Calculated properties

(2×1) Si(100) with Cl on every dimer atom, one each, etch step (*Ge)2(*SiCl)SiCl + Cl(g) → (*Ge)(*SiCl)SiCl2 + *Ge• (Cl• breaking the Si-Ge back bond, from the Si side; Ge in place of two of the site's Si neighbours), 1.18 nm² surface cell | HSE06-D3(BJ)//r2SCAN+rVV10 with a ωB97M-V cluster correction (remark: r2SCAN+rVV10 missed its lab check on barriers; semilocal DFT tends to lower or remove radicals' barriers; the saddle covers only part of the step; the saddle may be that of another motion; without the halogen atom's spin-orbit coupling) | energy of the TS referenced to the separated reactants: -0.06 eV
silicon-rich hydrogenated amorphous silicon nitride (SiN:H) with 13% H (modelled as Si52N56H16), reaction Si-H + NH3 → Si-NH2 + H2 of one molecule with one Si-H bond, at one 1.49 Å bond picked as typical, with the attacked Si bonded to 1 H, 2 N and 1 Si, and the leaving H to 1 Si | rev-vdW-DF2 on r2SCAN+rVV10 geometries (remark: barely checked against measurements; the glass is a bond-switching model; probably about 0.2 eV too low, to judge by coupled cluster on molecules; a higher saddle may lie on the way) | transition state energy E_TS (referenced to the free gas and pristine glass): 1.43 eV | activation barrier ΔE‡ referenced to the molecule's most stable precursor state at the bond: 0.47 eV
a-TiO₂, reaction Ti-O + H2S → Ti-SH + H-O of one molecule with one Ti-O bond, one representative bond, d(Ti–O) = 1.96 Å, forming ∠Ti–O–Ti = 99° and 102°, attacked Ti bound to 6 O, leaving O to 3 Ti | rev-vdW-DF2 on r2SCAN+rVV10 geometries (remark: barely checked against measurements; a learned potential made the glass; other bonds change too; probably about 0.2 eV too low, to judge by coupled cluster on molecules; the search is unsure in glasses with a metal; the attacked bond doesn't fully break) | transition state energy E_TS (referenced to the free gas and pristine glass): 3.27 eV | activation barrier ΔE‡ referenced to the molecule's most stable precursor state at the bond: 0.75 eV
a-ZnSnO₃, reaction Zn-O + H2 → Zn-H + H-O of one molecule with one Zn-O bond, attack at Zn in 5-fold O coordination, breaking a typical 2.06 Å bond to O, which has 2 Sn and 2 Zn nearest neighbors and bond angles of 104°, 109° and 110° with that bond | rev-vdW-DF2 on r2SCAN+rVV10 geometries (remark: barely checked against measurements; a learned potential made the glass; probably about 0.2 eV too low, to judge by coupled cluster on molecules; the search is unsure in glasses with a metal; reducing the cations instead may be far more favourable; the attacked bond doesn't fully break; a higher saddle may lie on the way) | transition state energy E_TS (referenced to the free gas and pristine glass): 1.64 eV | activation barrier ΔE‡ referenced to the molecule's most stable precursor state at the bond: 0.74 eV
a-WO₃, reaction W-O + HF → W-F + H-O of one molecule with one W-O bond, for one representative 1.94 Å W–O bond, attacked W coordinated by 6 O, leaving O by 2 W, W–O–W angle 121° | rev-vdW-DF2 on r2SCAN+rVV10 geometries (remark: barely checked against measurements; a learned potential made the glass; its cells are open ones, with large voids; probably about 0.2 eV too low, to judge by coupled cluster on molecules; the search is unsure in glasses with a metal; the attacked bond doesn't fully break) | transition state energy E_TS (referenced to the free gas and pristine glass): 0.69 eV | activation barrier ΔE‡ referenced to the molecule's most stable precursor state at the bond: 0.96 eV
amorphous Si4O5N2, reaction Si-O + HCl → Si-Cl + H-O of one molecule with one Si-O bond, at one 1.64 Å bond picked as typical, with the attacked Si bonded to 3 O and 1 N, and the leaving O to 2 Si at an angle of 117° to the bond | r2SCAN+rVV10 (remark: barely checked against measurements; a learned potential made the glass; probably about 0.2 eV too low, to judge by coupled cluster on molecules) | transition state energy E_TS (referenced to the free gas and pristine glass): 1.78 eV | activation barrier ΔE‡ referenced to the molecule's most stable precursor state at the bond: 0.92 eV
amorphous Si₄₂C₁₀O₆₄ cell representing H-free SiOC with 9 at.% C, reaction Si-C + HBr → Si-Br + H-C of one molecule with one Si-C bond, at one 1.97 Å Si–C bond picked for a low product, with the attacked Si bonded to 3 O and 1 C, and the leaving C to 4 Si at 100°, 110° and 111° to the bond | r2SCAN on r2SCAN+rVV10 geometries (remark: barely checked against measurements; the glass is a bond-switching model; other bonds change too; probably about 0.2 eV too low, to judge by coupled cluster on molecules; the highest of 2 saddles; a higher saddle may lie on the way) | transition state energy E_TS (referenced to the free gas and pristine glass): 1.70 eV | activation barrier ΔE‡ referenced to the molecule's most stable precursor state at the bond: 1.87 eV
bare Mo(110), reaction RuCp2 → Ru(C5H5)* + C5H5* (dissociative adsorption), 1.12 nm² cell | rev-vdW-DF2//r2SCAN+rVV10 (remark: r2SCAN+rVV10 missed its lab check on barriers; a higher saddle may lie on the way; a lower path may exist; the saddle covers only a later part of the step) | apparent barrier referenced to separated reactants: -2.12 eV